Computed values

## hexagonal MoRuGe (No. 187)
r2SCAN results
volume: 14.5 Å³/atom

## tetragonal BeCd2ZnTe4 (No. 82)
r2SCAN results
volume: 29.9 Å³/atom

## VRu2Si (Fm-3m), at 7.5 GPa
LAK results
remark: not the ground state
volume: 12.9 Å³/atom

## monoclinic CsSnCl2Br (No. 8)
PBEsol+D3 results
volume: 34.2 Å³/atom

## Cd2HgS2Te (P3m1)
Stillinger-Weber (force field) results
volume: 27.6 Å³/atom

## orthorhombic RbCsNa2SeS (No. 44)
r2SCAN results
volume: 30.8 Å³/atom

## InGaB2P3Sb (Cm)
HSEsol results
volume: 17.8 Å³/atom

## triclinic Al4S4IClBr2 (No. 1)
HSE06+D3 results
volume: 28.7 Å³/atom

## MnCr2Te4 (P-1)
PET-OMat-S (machine-learned potential) results
volume: 25.0 Å³/atom

## Ti3Ru (P4/mmm)
PET-OMat-S (machine-learned potential) results
volume: 15.9 Å³/atom

## rhombohedral CuBr3 (No. 166)
r2SCANh results
volume: 26.5 Å³/atom

## orthorhombic ZnNiO2 (No. 47)
rigid-ion Morse (force field) results
volume: 9.1 Å³/atom